Computed values

Compound  Symmetry  System  Method  Result
C4H4GaI3N2  P-1  ε_biax = -0.8% in the (001) plane  rVV10  calculated band-gap energy 2.06 eV
SnCuAuTe3  P21/m  -  PET-OMAD-S (machine-learned potential)  modulus of rigidity (Hill average) 17.01 GPa; Hill-averaged Young's modulus 45.58 GPa; Hill-averaged Poisson ratio 0.340; aggregate compressional wave velocity VP 2.891 km/s; transverse elastic wave velocity in the polycrystal 1.424 km/s; θD from elastic constants 162.5 K
Cu3Pt4W  I4/mmm  -  HSE  density of states N(E) averaged over approximately EF ± 0.2 eV 0.287 states/eV per atom
Sn2AuNi3  P63/mmc  ε_biax = +0.75% in the (0001) plane  MACE-MPA-0 (machine-learned potential)  cell volume per atom 17.1 Å3/atom